Calculated properties

crystal & symmetry & case & functional & BEEF-vdW energy relative to the mixture of competing phases [meV atom⁻¹] \\
\hline
Ti$_{3}$BN & Pnma, no. 62 & compare: mixture & BEEF-vdW against the same mixture relaxed again & 18 \\
Ru7PtB16 & Imm2 & compare: mixture & BEEF-vdW against the same mixture relaxed again & 61 \\